{"compound": "AuAg3In", "space_group": "R3m", "system": "-0.75% biaxial strain in the (0001) plane", "method": "DFT (r2SCAN)", "lattice constant a [Å]": 3.000, "lattice constant c [Å]": 35.62, "density [g/cm³]": 11.40, "mean distance to the nearest neighbour [Å]": 2.904, "shortest distance from Ag to its first shell of neighbours [Å]": 2.872, "longest distance from Ag to its first shell of neighbours [Å]": 3.031}
{"compound": "Sc3Ga2AlN6", "space_group": "C2/m", "method": "DFT-PBEsol", "energy of formation [eV per atom]": -1.28}
{"compound": "Ni2GaAs", "space_group": "Pmc21", "method": "DFT-PBE", "lattice constant a [Å]": 3.567, "lattice constant b [Å]": 5.793, "lattice constant c [Å]": 5.357, "density [g/cm³]": 7.860, "mean distance to the nearest neighbour [Å]": 2.362, "shortest distance from Ga to its first shell of neighbours [Å]": 2.396}
{"compound": "WMoS2Se2", "space_group": "P3m1", "system": "+3% biaxial strain in the (0001) plane", "method": "GFN1-xTB (tight binding)", "energy relative to the unstrained cell [meV/atom]": 18.80, "mean in-plane stress, positive in tension [GPa]": 5.232}
{"compound": "cubic SrHfO3", "space_group": "Pm-3m", "method": "MACE-MPA-0 (machine-learned potential)", "volume [Å³ per atom]": 14.2}
{"compound": "Hg5SeTe4", "space_group": "R3m", "method": "Stillinger-Weber (force field)", "volume [Å³ per atom]": 32.5}
{"compound": "InI", "system": "2D form", "method": "HSE06@PBE", "ionization potential [eV]": 5.02}
{"compound": "Re3Mn3In2C2", "space_group": "P-4m2", "method": "WC", "remark": "not the ground state; doubtful: it includes the strain energy of another functional's geometry", "energy relative to the P4mm order [meV/atom]": -26.08}
{"compound": "AlPb2NbO6", "space_group": "Pmm2", "method": "DFT-PBE", "computed band gap [eV]": 1.77}
{"compound": "Hf2SnSiO8", "space_group": "I-4m2", "system": "+3% biaxial strain in the (001) plane", "method": "HSE06@PBE", "computed smallest direct gap [eV]": 4.991}
{"compound": "LuYO3", "space_group": "P3m1", "system": "-0.5% uniaxial strain along [11-20]", "method": "PET-OMat-S (machine-learned potential)", "energy relative to the unstrained cell [meV/atom]": 0.050, "uniaxial stress, positive in tension [GPa]": -0.220}
{"compound": "SnPt2S2Te3Se", "system": "2D form, +2.4% uniaxial strain along a shortest lattice vector", "method": "vdW-DF-cx", "remark": "doubtful", "electron affinity [eV]": 4.24}